Computed values

Cd3SeTe2 (#156) by PBE => cell volume per atom 34 Å^3/atom
WSSe (#160) by LDA => cell volume per atom 18 Å^3/atom